DFT results

Compound	Space group	Case	Method	Ionization potential [eV]
ordered Ge$_{0.5}$Si$_{0.5}$O$_2$ (01-12) surface	No. 152	terminated by O over O, from the bulk band edges	r²SCAN	8.47
BaUTiO$_6$ (011) surface	No. 14	terminated by O over O and Ba, from the bulk band edges	r²SCAN	5.96